Simulation summary

At the r²SCAN+rVV10 level, MoMn3As3 [Cm] shows a total magnetic moment per atom of 1.03 Bohr magnetons per atom. According to r2SCAN, Sc3Fe3GaGe2 [P-62m] (remark: the magnetic order is undecided) has a total magnetic moment per atom of 0.00 Bohr magnetons per atom.